DFT results

crystal & space group & case & method & lattice strain Δd/d$_0$ of the (001) planes [%] \\
\hline
LaNd$_2$SnO & P4/mmm, #123 & +2% biaxial strain in the (001) plane & DFT-PBEsol & -1.119 \\
Ta2Ni3 & P4/nmm & -1% biaxial strain in the (001) plane & DFT-r2SCAN & 0.902 \\
tetragonal SrTiO$_3$ & I4/mcm, #140 & -2% biaxial strain in the (001) plane & DFT-PBEsol & 1.510 \\
Ir$_3$Pt$_2$Al$_5$ & P4/mmm, #123 & +2% biaxial strain in the (001) plane & DFT-r2SCAN & -3.435 \\